crystal; symmetry; system; functional; remark; formation energy E_f [eV]
orthorhombic RuCo3Si8; Fmmm; neutral vacancy on the cobalt sublattice (V_Co) (site 1 of 2), 24-atom supercell, elemental reference states; PET-OMat-S (machine-learned potential); -; 1.9
orthorhombic ordered ZnS0.5Se0.375Te0.125; Pmm2; neutral vacancy on the selenium sublattice (V_Se) (site 1 of 2), 32-atom supercell, elemental reference states; HSE06; -; 3.6
tetragonal La5CoSn; P4/mmm; neutral cobalt antisite on the tin site (Co_Sn), 28-atom supercell, elemental reference states; BEEF-vdW; doubtful: it includes the strain energy of another functional's geometry; 3.0
TiTaNbRu3; P4mm; neutral Ta-on-Ti antisite, 24-atom cell, from the pure elements; r²SCAN; -; 0.9
rhombohedral ordered Cd0.25Zn0.75Te; R3m; neutral vacancy on the tellurium sublattice (V_Te) (site 1 of 4), 32-atom supercell, elemental reference states; LDA; doubtful: it includes the strain energy of another functional's geometry; 3.2
Y3Ir7Ni2; C2/m; neutral Ir vacancy (7-fold site), 36-atom cell, from the pure elements; PBEsol; -; 2.1
tetragonal TaNb14Sb; P4/mmm; neutral vacancy on the niobium sublattice (V_Nb) (site 5 of 5), 32-atom supercell, elemental reference states; PET-OMat-S (machine-learned potential); -; 2.6
tetragonal Zr4FeCo; I422; neutral cobalt antisite on the iron site (Co_Fe), 24-atom supercell, elemental reference states; r2SCAN+rVV10; -; -0.6
CaAgF3; R3c; neutral Ag-on-Ca antisite, 30-atom cell, from the pure elements; r²SCAN; -; 8.7
orthorhombic PtPd4Cu3; Pmma; neutral vacancy on the palladium sublattice (V_Pd) (site 2 of 2), 32-atom supercell, elemental reference states; PET-MAD-S 1.6 (machine-learned potential); -; 1.4
Hf3ZrO; P1; neutral O interstitial, 30-atom cell, from the pure elements; MACE-MPA-0 (machine-learned potential); -; -5.5
orthorhombic Hf2ZrN; Pnna; neutral vacancy on the nitrogen sublattice (V_N), 32-atom supercell, elemental reference states; r2SCAN+SOC; doubtful: it includes the strain energy of another functional's geometry; 4.2
tetragonal Cs2WClBr5; I4mm; neutral tungsten self-interstitial (W_i), 36-atom supercell, elemental reference states; HSE06; doubtful: it includes the strain energy of another functional's geometry; 2.9
tetragonal Co3CuAl2; P4mm; neutral vacancy on the aluminum sublattice (V_Al) (next to 4 Al, 6 Co and 4 Cu), 24-atom supercell, elemental reference states; AM05; doubtful: it includes the strain energy of another functional's geometry; 2.6
trigonal TaNb3VN5; P3m1; neutral vacancy on the niobium sublattice (v_Nb) (site 3 of 3), 40-atom supercell, elemental reference states; r²SCAN; -; 4.0
monoclinic Cs2KCdF6; C2/m; neutral cadmium self-interstitial (Cd_i), 30-atom supercell, elemental reference states; r²SCAN; -; -4.5
tetragonal MgTiCu4; P4/mmm; neutral magnesium antisite on the titanium site (Mg_Ti), 24-atom supercell, elemental reference states; r²SCAN; -; 0.2
tetragonal GaBAs2; I-42d; neutral vacancy on the arsenic sublattice (V_As), 64-atom supercell, elemental reference states; HSE06; doubtful: it includes the strain energy of another functional's geometry; 4.1
tetragonal Pd9AuIn2; P4/mmm; neutral vacancy on the indium sublattice (V_In), 24-atom supercell, elemental reference states; LAK; doubtful: it includes the strain energy of another functional's geometry; 2.3
tetragonal Mg3Ga2Si3N8; P-4; neutral vacancy on the magnesium sublattice (V_Mg) (site 2 of 2), 32-atom supercell, elemental reference states; PBEsol; -; 6.2
Zr3PdAu2Zn3; P-62m; neutral Zr vacancy, 27-atom cell, from the pure elements; PBEsol; -; 2.7
trigonal Ti2SiMoC4; P3m1; neutral vacancy on the titanium sublattice (V_Ti) (site 2 of 4), 48-atom supercell, elemental reference states; r²SCAN; -; 6.4
monoclinic Y4CNSe2; P2/m; neutral vacancy on the selenium sublattice (V_Se) (site 2 of 2), 32-atom supercell, elemental reference states; PBEsol; -; 3.9
CaAg2Cu9; C2/m; neutral Ag vacancy, 36-atom cell, from the pure elements; MACE-MPA-0 (machine-learned potential); -; 1.2
ZrPd14Bi; P4/mmm; neutral Pd vacancy (site 5 of 5), 32-atom cell, from the pure elements; SOGGA; doubtful: it includes the strain energy of another functional's geometry; 1.7
Heusler TiCu2In; Fm-3m; neutral Cu-on-Ti antisite, 32-atom cell, from the pure elements; PET-OMat-S (machine-learned potential); -; 0.9
paraelectric SbSI; -; neutral interstitial copper atom (Cu_i), 24-atom supercell, elemental reference states; PET-MAD-S 1.6+D3(BJ) (machine-learned potential); -; 0.5
LiVN2; I-42d; neutral Li vacancy, 40-atom cell, from the pure elements; PBEsol; doubtful; 4.2
orthorhombic ordered Sc0.4Ga0.2Al0.4N; Imm2; neutral aluminum antisite on the scandium site (Al_Sc) (site 1 of 2), 50-atom supercell, elemental reference states; r²SCAN; -; 0.3
Sc8C3Se4O; R-3m; neutral H interstitial, 32-atom cell, from the pure elements; HSE06; doubtful: it includes the strain energy of another functional's geometry; 0.5
orthorhombic Hf3GaN; Cmcm; neutral nitrogen self-interstitial (N_i), 30-atom supercell, elemental reference states; r²SCAN; doubtful; -1.5
triclinic CsH5P2O8; P-1; neutral vacancy on the oxygen sublattice (V_O) (site 8 of 8), 32-atom supercell, elemental reference states; HSE06; -; 3.2